First-principles data

CGa₂Mn₂Sc₂ [C2/m] (under 10 GPa) was studied in PBEsol, where its lattice constant a equals 10.18 Å, its b lattice parameter equals 3.197 Å, its lattice constant c equals 6.800 Å, its crystal density equals 6.255 g/cm^3, its average nearest-neighbour interatomic distance equals 2.098 Å and its min. Mn–1NN distance equals 1.801 Å. Co₃Fe₈Ni₃Pt₂ [Amm2] was studied in PBEsol, where its lattice constant a equals 2.590 Å, its b lattice parameter equals 5.129 Å, its lattice constant c equals 27.79 Å, its crystal density equals 10.71 g/cm^3, its average nearest-neighbour interatomic distance equals 2.489 Å and its min. Co–1NN distance equals 2.436 Å. An atomically thin sheet of neptunium triiodide (NpI₃) was studied in PBEsol, where its lattice constant a equals 4.143 Å, its b lattice parameter equals 9.735 Å, its average nearest-neighbour interatomic distance equals 3.121 Å and its thickness between the outermost atoms equals 4.947 Å. MgSe₂Te₃Zn₄ [R3m] (+2% strain applied along the [11-20] axis) was studied in r2SCAN, where its lattice constant a equals 4.233 Å, its lattice constant c equals 52.09 Å, its crystal density equals 5.025 g/cm^3, its average nearest-neighbour interatomic distance equals 2.558 Å, its min. Se–1NN distance equals 2.454 Å and its longest center-to-vertex distance in the Se coordination polyhedron equals 2.568 Å.